formula	symmetry	case	theory	remark	result
CaAu3Zn3	P63/m	-	hybrid DFT (HSE06)	doubtful	density of states within about 0.4 eV of the Fermi level 0.207 states/eV per atom
ZrIrGa2	Cmcm	-	r²SCAN+SOC	-	density of states within about 0.4 eV of the Fermi level 0.425 states/eV per atom
Si2C	Cm	S_C defect (site 1 of 4), sublattice concentration 1/12	DFT (LDA)	-	density of states within about 0.4 eV of the Fermi level 0.072 states/eV per atom
Pd10Pb2BiSb	I4/mmm	-	DFT (r2SCAN)	-	density of states within about 0.4 eV of the Fermi level 0.378 states/eV per atom; energy of mixing from Pd5PbSb and Pd5PbBi in the P4/mmm structure 6.152 meV/atom
ZrWO4	I41/amd	neutral Zr interstitial, 24-atom cell	DFT (PBEsol)	doubtful: a label or description may not fit the structure that was computed	density of states within about 0.4 eV of the Fermi level 0.423 states/eV per atom
D022 TiAl3	I4/mmm	Ag_Ti defect, sublattice concentration 1/16	DFT (PBEsol)	-	density of states within about 0.4 eV of the Fermi level 0.442 states/eV per atom
MgCu2Zn4	I4/mmm	neutral V_Zn defect, calculated in a cell of 28 atoms	hybrid DFT (HSE06)	-	density of states within about 0.4 eV of the Fermi level 0.241 states/eV per atom
TaSnPt2Se8	Pm	-	DFT (r2SCAN)	-	density of states within about 0.4 eV of the Fermi level 0.235 states/eV per atom
La3RhAg2In3	P31m	-	SOGGA	-	density of states within about 0.4 eV of the Fermi level 0.899 states/eV per atom
Ba4MgIn	P4/mmm	neutral Mg_Ba defect (13-fold site), calculated in a cell of 24 atoms	DFT (r2SCAN)	-	density of states within about 0.4 eV of the Fermi level 0.967 states/eV per atom
AgCu6	I4/mmm	Pt_Ag defect, sublattice concentration 1/5	DFT (r2SCAN)	-	density of states within about 0.4 eV of the Fermi level 0.277 states/eV per atom
V2GaC MAX phase	-	-	SCAN+rVV10	-	density of states within about 0.4 eV of the Fermi level 0.557 states/eV per atom
La2Ir4CuP3	P-4m2	Ca_La defect, sublattice concentration 1/6	hybrid DFT (HSE06)	-	density of states within about 0.4 eV of the Fermi level 0.223 states/eV per atom
HfZrAg	P4/nmm	-	HSE03	-	density of states within about 0.4 eV of the Fermi level 0.804 states/eV per atom
Bi4SeS2	R-3m	neutral V_Se defect, calculated in a cell of 28 atoms	PBEsol+D3(BJ)	-	density of states within about 0.4 eV of the Fermi level 0.284 states/eV per atom
Sc5Sb4Se	I4/m	-	DFT (PBEsol)	-	density of states within about 0.4 eV of the Fermi level 0.306 states/eV per atom
Hf3Ta2Ga3	P63/mcm	Si_Ga defect, sublattice concentration 1/12	hybrid DFT (HSE06)	-	density of states within about 0.4 eV of the Fermi level 0.328 states/eV per atom
TiSi2	P3212	Nb_Ti defect, sublattice concentration 1/9	DFT (LDA)	-	density of states within about 0.4 eV of the Fermi level 0.402 states/eV per atom
L10 CoPt	P4/mmm	Sn_Pt defect, sublattice concentration 1/16	r²SCAN+rVV10	-	density of states within about 0.4 eV of the Fermi level 0.789 states/eV per atom; spin polarisation near the Fermi level -64.91 %; net spin moment of the cell 37.9 μB; largest spin moment on one atom 2.163 μB
HfTa2Nb2C5	C2/m	neutral Hf_Ta defect, calculated in a cell of 30 atoms	hybrid DFT (HSE06)	-	density of states within about 0.4 eV of the Fermi level 0.251 states/eV per atom
Hf3TiSe6Te2	P2/m	-	HSE06+D3(BJ)	-	density of states within about 0.4 eV of the Fermi level 0.150 states/eV per atom
Pd2AgCuIn	R3m	neutral Ag_In defect, calculated in a cell of 35 atoms	r²SCAN+D3(BJ)	-	density of states within about 0.4 eV of the Fermi level 0.501 states/eV per atom
Pd5In	R32	Au_Pd defect (next to 2 In and 10 Pd), sublattice concentration 1/20	DFT (LDA)	doubtful	density of states within about 0.4 eV of the Fermi level 0.914 states/eV per atom
WS2	Pmn21	-	MS-PBEl	-	density of states within about 0.4 eV of the Fermi level 0.281 states/eV per atom
Ca5Si2Bi	Fmmm	-	OFR2	-	density of states within about 0.4 eV of the Fermi level 0.311 states/eV per atom
Y4AuAl3	P4/mmm	neutral Y vacancy (14-fold site), 32-atom cell	DFT (r2SCAN)	-	density of states within about 0.4 eV of the Fermi level 0.505 states/eV per atom
Pt4S6SeTe	P3m1	neutral V_S defect (site 2 of 6), calculated in a cell of 36 atoms	r²SCAN+D3(BJ)	-	density of states within about 0.4 eV of the Fermi level 0.208 states/eV per atom
ZrIr3B4	P63/m	Hf_Zr defect, x_Hf = 25%	optB88-vdW	-	density of states within about 0.4 eV of the Fermi level 0.272 states/eV per atom
TiSb3P	Pm	-	optB88-vdW	-	density of states within about 0.4 eV of the Fermi level 0.627 states/eV per atom
HfSe4	P4/mcc	-	r²SCAN-L	-	density of states within about 0.4 eV of the Fermi level 0.122 states/eV per atom
NbVC	P3m1	-	hybrid DFT (HSE06)	-	density of states within about 0.4 eV of the Fermi level 0.331 states/eV per atom
MoPdRh7	Imm2	-	DFT (PBEsol)	-	density of states within about 0.4 eV of the Fermi level 1.007 states/eV per atom; energy of mixing from MoPd8 and MoRh8 in the I4/mmm structure 13.91 meV/atom